[DFT-PBEsol] Al₂MgO₄ spinel in Fd3̄m: calculated band gap = 5.22 eV
[DFT-PBEsol] CdHgS2 in P-4m2, -2% uniaxial strain along [110] (remark: doubtful: the gap is so narrow that the bands may be crossed or inverted): calculated band gap = 0.14 eV
[HSE06@PBE] Cd₂Zn₂LaNaP₄ in Pm: calculated band gap = 1.33 eV
[HSE06@PBE] SnAl₆ZnN₈ in Pm, under uniaxial strain of -4.5% in the [010] direction: calculated band gap = 3.36 eV
[hybrid DFT (HSE06)] PbCdTe₂ in P3m1: calculated band gap = 1.16 eV
[HSE03] AlInN₂ in Pmn2₁, at 1.5 GPa: calculated band gap = 1.89 eV [measured: Al0.5In0.5N (alloy, wurtzite, P63mc): optical gap 2.56 eV (film, sputtered on sapphire, degenerate n-type 10^20-10^21 cm-3, Burstein-Moss shifted)]
[DFT-PBE] CoMo in Pm-3m (remark: not the ground state): calculated band gap = 0.00 eV
[hybrid DFT (HSE06)] ZnCd₂MgO₄ in P3m1, under biaxial strain of +2.4% in the (101̄0) plane, other dimensions fixed: calculated band gap = 1.50 eV